Calculated properties

According to LAK on r2SCAN geometries, a Zn atom (bonded to 4 O; 2.57 Å from the defect) at interstitial H (charge +1; as a hydroxyl; nearest metals Zn at 2.5 Å, In at 2.6 Å, Zn at 2.6 Å, In at 2.8 Å and In at 3.0 Å) in InGaZnO4 (amorphous, low density, 4.75 g/cm³) (remark: such values missed their lab check; a learned potential made the glass) has a C_Q(⁶⁷Zn) of -23.5 MHz.